First-principles data

Formula & Space group & Theory & Density of states within about 0.2 eV of the Fermi level [states/eV per atom] & Drude plasma energy (mean over directions) [eV] & Drude plasma energy (in the basal plane) [eV] & Drude plasma energy (along c) [eV] & Resistivity times mean free path, ρλ (mean over directions) [10⁻¹⁶ Ω m²] & Resistivity times mean free path, ρλ (in the basal plane) [10⁻¹⁶ Ω m²] \\
\hline
YAu$_2$Si$_2$ & I4/mmm, tetragonal & DFT (PBEsol) & 0.236 & 5.005 & 4.983 & 5.048 & 16.43 & 17.70 \\